Simulation summary

Nb3Ru2Al3 (Pmm2) by PET-OMat-S (machine-learned potential) → frequency of the lowest Γ-point optical mode (negative values denote imaginary frequencies) 43.08 cm⁻¹
GaAlN2 (P3m1), -2.4% biaxial strain in the (0001) plane by PET-OMAD-S (machine-learned potential) → frequency of the lowest Γ-point optical mode (negative values denote imaginary frequencies) 168.8 cm⁻¹
tetragonal CsO2 (I4/mmm, No. 139), +2% isotropic strain within the (001) plane by LDA → frequency of the lowest Γ-point optical mode (negative values denote imaginary frequencies) 131.2 cm⁻¹
Li2TaSbO6 (R-3, No. 148) by AM05 → frequency of the lowest Γ-point optical mode (negative values denote imaginary frequencies) 99.57 cm⁻¹
δ-TiH2 by rev-vdW-DF2 → frequency of the lowest Γ-point optical mode (negative values denote imaginary frequencies) 1110 cm⁻¹
CdSiNCl (P3m1, No. 156) by LDA → frequency of the lowest Γ-point optical mode (negative values denote imaginary frequencies) -111.9 cm⁻¹
cubic perovskite BaTiO3 by PBE → frequency of the lowest Γ-point optical mode (negative values denote imaginary frequencies) -248.4 cm⁻¹
PbTiSb2 (R3m, No. 160), -1.2% axial strain in the [0001] direction by PBE → frequency of the lowest Γ-point optical mode (negative values denote imaginary frequencies) 22.76 cm⁻¹
C, ultrathin sheet, +3% uniaxial strain along the shortest lattice vector by LDA → frequency of the lowest Γ-point optical mode (negative values denote imaginary frequencies) 895.0 cm⁻¹
Sb2Te3, ultrathin sheet by PBEsol → frequency of the lowest Γ-point optical mode (negative values denote imaginary frequencies) 48.18 cm⁻¹
Mg2WGeO6 (R3, No. 146) by MACE-MPA-0 (machine-learned potential) → frequency of the lowest Γ-point optical mode (negative values denote imaginary frequencies) -104.1 cm⁻¹
BiSbSeTe2 (R3m, No. 160), P = 6 GPa by PBE+D3(BJ) → frequency of the lowest Γ-point optical mode (negative values denote imaginary frequencies) 56.51 cm⁻¹
Li2TaAsO6 (R3, No. 146) by CHGNet 0.3.0+D3(BJ) (machine-learned potential) → frequency of the lowest Γ-point optical mode (negative values denote imaginary frequencies) 91.45 cm⁻¹
2H-CuInO2 (P63/mmc), +1.6% biaxial strain in the (11-20) plane, other dimensions held by PET-MAD-S 1.6+D3(BJ) (machine-learned potential) → frequency of the lowest Γ-point optical mode (negative values denote imaginary frequencies) 40.71 cm⁻¹
ordered ZnSe0.75S0.25 (P-43m, No. 215) by PBEsol → frequency of the lowest Γ-point optical mode (negative values denote imaginary frequencies) 70.29 cm⁻¹
θ-Al2O3 by PBE → frequency of the lowest Γ-point optical mode (negative values denote imaginary frequencies) 189.4 cm⁻¹